First-principles data

| formula | symmetry | case | functional | result | measured |
|---|---|---|---|---|---|
| Ga7Cs | R-3m | - | MS2 | density of states within about 0.4 eV of the Fermi energy 0.149 states/eV per atom | - |
| Ga3In5O12 | P1 | +2% biaxial strain in the (001) plane | HSE06@PBE | calculated energy gap 2.4 eV | - |
| HgSiNSb | P3m1 | - | MACE-MPA-0 (machine-learned potential) | mean atomic volume 22 Å³ per atom | - |
| PbS (lead monosulfide) | Fm-3m | on the lattice of PbSe | B3LYP | calculated E_g^dir 1.831 eV | unstrained PbS (rocksalt, Fm-3m): smallest direct gap = 0.41 eV (300 K, direct) |
| GaIn3O6 | R3 | +1.2% biaxial strain in the (11-20) plane | PBEsol | effective mass of electrons 0.16 m0 | - |
| NbHf2FeO8 | Cmm2 | - | PBEsol | density 7.489 g/cm3; mean nearest-neighbour (NN) spacing 1.996 Å; length of lattice vector a 6.688 Å; unit cell dimension b 6.749 Å; lattice constant c 6.227 Å; mean distance between the iron site and the 6 closest atoms 2.034 Å | - |
| PbTe (lead monotelluride) | - | two-dimensional crystal | LDA | mean nearest-neighbour (NN) spacing 2.979 Å; out-of-plane distance between the outermost atoms 3.305 Å; length of lattice vector a 4.512 Å; mean distance between the lead site and the 5 closest atoms 3.161 Å | - |
| Ni4Pd8PtCo3 | R3m | at 16 GPa | EAM (force field) | mean atomic volume 12 Å³ per atom | - |